Computed values

| compound | space group | case | functional | remark | result |
|---|---|---|---|---|---|
| the gas-phase ligand exchange MoO2F2 + SiH2I2 → MoO2FI + SiH2FI | - | - | ωB97M-V//ωB97X-D3(BJ) | not checked against measurements | reaction enthalpy ΔHr (298 K) -50.7 kJ mol⁻¹; molar Gibbs energy change on reaction at 100 °C and a pressure of 1 bar -55.4 kJ mol⁻¹; molar Gibbs energy change on reaction at 200 °C and a pressure of 1 bar -56.7 kJ mol⁻¹; molar Gibbs energy change on reaction at 300 °C and a pressure of 1 bar -58.1 kJ mol⁻¹; molar Gibbs energy change on reaction at 400 °C and a pressure of 1 bar -59.4 kJ mol⁻¹ |
| iridium | #225 | freestanding 5.01-nm-thick (100)-oriented thin film, 26-layer slab | RPBE on rescaled r2SCAN geometries | this method missed its lab check on elements' work functions | Φ 5.41 eV |
| hafnium oxide | #29 | W on the Hf site (WHf), charge -1, spin 3/2, about C1 symmetry, nucleus: W with 6 O at 2.07 to 2.23 Å, part of the defect and with the most spin | DD-PBE0 on HSE06 geometries | transition-metal guests' couplings missed their lab check; much of the isotropic part may be the PAW potential's error; the PAW potential made test molecules' isotropic parts too large; the electron may be partly the host's own; the orbital term is left out, and may be large; the isotropic part lacks core polarization | ¹⁸³W isotropic hyperfine coupling constant -166 MHz |
| Zn4SeS3 | #215 | Cu on the Zn site (CuZn), ordered phase of the alloy | r2SCAN with HSE06 band edges | a further charge may be stable; this method missed its lab check | highest stable defect charge state 0.00 e; q_min (lowest stable charge state) -1 e |